When Cd3P2 (P42/nmc) is measured, the formation enthalpy is -27.4 kcal/mol (298 K). Calculations on alpha-tricadmium diphosphide (space group P42/nmc, #137) with HSE06+D3 yield an energy of formation of -0.1 eV/atom.
Calculations on Ge3Sc5 (space group P63/mcm, #193) with r²SCANh yield an energy of formation of -0.9 eV/atom.